Simulation summary

Compound; Symmetry; System; Method; Remark; Result
hexagonal Lu5Si3; P63/mcm, hexagonal; after r2SCAN structural relaxation; r²SCAN + Boltzmann transport with a constant mean free path; this method missed its lab check; "apparent carrier density from the size of the mean Hall coefficient at 295 K 0.501 ×10²² cm⁻³; Hall mobility at 295 K per nm of mean free path 3.51 cm²/(V s)"
dissociative attachment of a free electron to ZrF3(OH) (gas phase, products ZrF2(OH)⁻ and F); -; -; CCSD(T)//ωB97X-D3(BJ); not checked against measurements; thermochemical threshold energy at 0 K 5.89 eV